DFT results

At the HSE06 level, an undercoordinated Ge site (one dangling bond, three bonds to Ge) occupied by N instead of Ge near the interface between a film of Al2O3 and its Ge(001) substrate (0.5 Å into the Ge from interface 2, the lower (001) face of Ge against Al2O3) (remark: one site in one model; not checked against measurements) shows a passivation reaction energy (negative if exothermic) exchanging atoms with N2 molecules and Ge (Fermi level at mid-gap of Ge) of 0.73 eV.